Computed values

[r2SCAN] ZnAu₂AgMg in P2₁/m: Ag 4d electron count per atom (filled states) = 9.9, band center ε_4d − EF of occupied Ag states = -5.24 eV, Au 5d electron count per atom (filled states) = 9.8, band center ε_5d − EF of occupied Au states = -4.92 eV, Zn 3d electron count per atom (filled states) = 10, band center ε_3d − EF of occupied Zn states = -7.85 eV
[r2SCAN] Ru₅Zr₂ScB₂ in P4/mbm: Sc 3d electron count per atom (filled states) = 1.9, band center ε_3d − EF of occupied Sc states = -1.77 eV, Zr 4d electron count per atom (filled states) = 2.8, band center ε_4d − EF of occupied Zr states = -2.39 eV, Ru 4d electron count per atom (filled states) = 7.3, band center ε_4d − EF of occupied Ru states = -2.34 eV
[r2SCAN] MnFe2 in I4/mmm: Mn 3d electron count per atom (filled states) = 5.7, band center ε_3d − EF of occupied Mn states = -2.62 eV, Fe 3d electron count per atom (filled states) = 6.8, band center ε_3d − EF of occupied Fe states = -2.55 eV
[r2SCAN+rVV10] C₂₁H₃₀AuF₆Sb in R3: Sb 5p electron count per atom (filled states) = 0.8, centroid of the occupied Sb 5p PDOS (E_VBM = 0) = -6.18 eV, H 1s electron count per atom (filled states) = 0.7, centroid of the occupied H 1s PDOS (E_VBM = 0) = -4.58 eV, F 2p electron count per atom (filled states) = 5.6, centroid of the occupied F 2p PDOS (E_VBM = 0) = -4.09 eV